DFT results

When the reaction Ru(tmm)(CO)3 → Ru(tmm)(CO)2* + CO* (Ru(tmm)(CO)3 = tricarbonyl(trimethylenemethane)ruthenium) at a full inhibitor layer of benzenethiol (bound by PhSH → C6H5S* + ½ H2; 1.9 per nm²), less one molecule per cell, on clean Ru(0001) surface (A = 1.57 nm² per cell) is calculated with r²SCAN+rVV10 (remark: not checked against measurements; an unconfirmed saddle; the inhibitors move aside, over an unknown barrier), the transition-state energy (relative to the separated reactants) is -3.66 eV, the activation barrier (from the adsorbed state) is 0.05 eV and the shift of the transition-state energy by the inhibitor (inhibited less uninhibited surface, each at its best site) is 0.28 eV.
When the reaction [C6H6N]* + Ru(chd)(CO)3 → [C6H6N]Ru(chd)(CO)2* + CO (Ru(chd)(CO)3 = tricarbonyl(1,3-cyclohexadiene)ruthenium) at a full inhibitor layer of aniline (bound by aniline → C6H6N* + ½ H2; 4.5 per nm²), less one molecule per cell, on TiN (100), bare (A = 1.78 nm² per cell) is calculated with r²SCAN+rVV10 (remark: not checked against measurements; a spectator ligand has slipped on or left its metal; an unconfirmed saddle), the transition-state energy (relative to the separated reactants) is 1.78 eV and the activation barrier (from the adsorbed state) is 2.37 eV.
When the reaction Hf(MeCp)2Me2 → Hf(MeCp)Me2* + MeCp* (Hf(MeCp)2Me2 = dimethylbis(methylcyclopentadienyl)hafnium) at a full inhibitor layer of butanethiol (bound by BuSH → C4H9S* + ½ H2; 6.1 per nm²) on clean W(110) surface (A = 1.48 nm² per cell) is calculated with optB88-vdW//r²SCAN+rVV10 (remark: not checked against measurements; a structure isn't fully relaxed; a surface atom is drawn up, over an unknown barrier; its electronic state is in doubt; the inhibitors move aside, over an unknown barrier; the top may be a constrained point on the way into the layer), the transition-state energy (relative to the separated reactants) is 9.16 eV.
When the reaction [C8H17O3P]H* + Ru(EtCp)2 → [C8H17O3P]Ru(EtCp)* + EtCpH (Ru(EtCp)2 = bis(ethylcyclopentadienyl)ruthenium) at a full inhibitor layer of octylphosphonic acid (bound by OctPO3H2 + OH* → PC8H18O3* + H2O; 4.1 per nm²), less one molecule per cell, on amorphous SiO$_{2}$ with 4.1 OH/nm² (A = 1.45 nm² per cell) is calculated with r²SCAN+rVV10 (remark: not checked against measurements; a higher saddle may lie on the way; from a constrained structure, not a true saddle; one patch of a glass that a learned potential made; the reference layer relaxed to a lower form; the slab has a lower form), the transition-state energy (relative to the separated reactants) is 2.13 eV and the activation barrier (from the adsorbed state) is 2.87 eV.
When the reaction Hf(NMe2)4 → Hf(NMe2)3* + NMe2* (Hf(NMe2)4 = tetrakis(dimethylamido)hafnium) at a full inhibitor layer of (dimethylamino)trimethylsilane (bound by SiMe3(NMe2) + H* → SiC3H9* + C2H7N; 3.1 per nm²) on hydroxylated monoclinic HfO$_{2}$($\bar{1}$11) surface with 2.3 terminal and 2.3 bridging OH groups per nm² (A = 1.31 nm² per cell) is calculated with HSE06-D3(BJ)//r²SCAN+rVV10 (remark: not checked against measurements; from a constrained structure, not a true saddle), the transition-state energy (relative to the separated reactants) is 3.94 eV, the activation barrier (from the adsorbed state) is 4.69 eV and the shift of the transition-state energy by the inhibitor (inhibited less uninhibited surface, each at its best site) is 6.30 eV.
When the reaction Ru(chd)(CO)3 → Ru(CO)3* + chd* (Ru(chd)(CO)3 = tricarbonyl(1,3-cyclohexadiene)ruthenium) at a full inhibitor layer of acetylacetone (enol) (bound by Hacac → C5H7O2* + ½ H2; 2.7 per nm²), less one molecule per cell, on bare Cu(111) (1.48 nm² cell) is calculated with r²SCAN+rVV10 (remark: not checked against measurements; a higher saddle may lie on the way; the inhibitors move aside, over an unknown barrier), the transition-state energy (relative to the separated reactants) is -0.82 eV, the activation barrier (from the adsorbed state) is 0.48 eV and the shift of the transition-state energy by the inhibitor (inhibited less uninhibited surface, each at its best site) is 0.26 eV.
We ran optB88-vdW//r²SCAN+rVV10 on the reaction CoCp2 → Co(C5H5)* + C5H5* (CoCp2 = bis(cyclopentadienyl)cobalt) at a full inhibitor layer of butanethiol (bound by BuSH → C4H9S* + ½ H2; 6.1 per nm²), less one molecule per cell, on clean Co(0001) surface (A = 1.47 nm² per cell) (remark: not checked against measurements; a surface atom is drawn up, over an unknown barrier; from a constrained structure, not a true saddle; the inhibitors move aside, over an unknown barrier) and found that its transition-state energy (relative to the separated reactants) is 3.65 eV and its shift of the transition-state energy by the inhibitor (inhibited less uninhibited surface, each at its best site) is 4.49 eV.
When the reaction Hf(NMe2)4 → C8H23HfN4* + H* (by C-H scission, on the surface's metal atoms; Hf(NMe2)4 = tetrakis(dimethylamido)hafnium) at a full inhibitor layer of aniline (bound by aniline → C6H6N* + ½ H2; 3.9 per nm²) on (110) face of molybdenum with a half monolayer of atomic oxygen adsorbed in threefold hollow positions (2×1 periodicity) (A = 1.82 nm² per cell) is calculated with rev-vdW-DF2//r²SCAN+rVV10 (remark: not checked against measurements; the inhibitors move aside, over an unknown barrier), the transition-state energy (relative to the separated reactants) is 0.94 eV, the activation barrier (from the adsorbed state) is 1.60 eV and the shift of the transition-state energy by the inhibitor (inhibited less uninhibited surface, each at its best site) is 2.97 eV.